We ran DFT-LDA on PdBiTe (P3̄m1) and found that its net moment is 0.00 μB/atom.

We ran r2SCAN meta-GGA on Cs2NiP2 (Cmcm) and found that its net moment is 0.00 μB/atom.

When SnS₂ (Pc) is calculated with HSE06+D3, the net moment is 0.00 μB/atom.

When Ti₄AlN₃ (P6̄m2) is calculated with r2SCAN meta-GGA, the net moment is 0.00 μB/atom.

We ran r2SCAN+rVV10 on Th₅Sb₄ (P6₃/mcm) and found that its net moment is 0.00 μB/atom.

When PdIBr (P21) is calculated with HSE06+D3, the net moment is 0.00 μB/atom.

When K2Au3BH4 (P3) is calculated with r2SCAN+rVV10, the net moment is 0.00 μB/atom.

When BaLi₄P₂ (R3̄m) is calculated with r2SCAN meta-GGA, the net moment is 0.00 μB/atom.

We ran optB86b-vdW on TlIn3Br4 (Amm2) and found that its net moment is 0.00 μB/atom.

When CuSbSe2 (P3m1) is calculated with r2SCAN meta-GGA, the net moment is 0.00 μB/atom.

We ran r2SCAN meta-GGA on NaPF6 (P312) and found that its net moment is 0.00 μB/atom.

We ran optB86b-vdW on LiCaAs (Pnma) and found that its net moment is 0.00 μB/atom.

We ran r2SCAN+rVV10 on AlPdZr₄ (I422) and found that its net moment is 0.00 μB/atom.

When ZnInGaO4 (P2/m) is calculated with HSE06 hybrid DFT, the net moment is 0.00 μB/atom.

When Th₂AsS (P4/mmm) is calculated with r2SCAN meta-GGA, the net moment is 0.00 μB/atom.

When Tl3SbO4 (P63) is calculated with r2SCAN meta-GGA, the net moment is 0.00 μB/atom.

When Be₃Tl₂S₄ (C222) is calculated with r2SCAN meta-GGA, the net moment is 0.00 μB/atom.

When Ho2MgTiO6 (P21/m) is calculated with r2SCAN meta-GGA (remark: 4f moments left out), the net moment is 0.00 μB/atom.

We ran r2SCAN meta-GGA on Cs2Cd6As5 (R-3m) and found that its net moment is 0.00 μB/atom.

We ran r2SCAN meta-GGA on ThLi₂O₃ (C2/c) and found that its net moment is 0.00 μB/atom.

When AlLiSe₂ (P3m1) is calculated with DFT (PBE), the net moment is 0.00 μB/atom.

We ran DFT (PBEsol) on TiCa₄N₄ (P1̄) and found that its net moment is 0.00 μB/atom.

When LuRh2Sn (I4/mmm) is calculated with r2SCAN meta-GGA, the net moment is 0.00 μB/atom.

We ran r2SCAN meta-GGA on Ga₃Mo₂Hf₃H (P6₃/mcm) and found that its net moment is 0.00 μB/atom.